DFT results

Compound & Space group & Theory & Result \\
\hline
Hf4AlSiC2 & P-6m2 & MACE-MPA-0 (machine-learned potential) & cell volume per atom 16.1 Å^3/atom \\
NbBiO$_{4}$ & P2/c & HSE12s+SOC & lowest zone-center optical phonon frequency (negative if imaginary) 13.81 cm-1 \\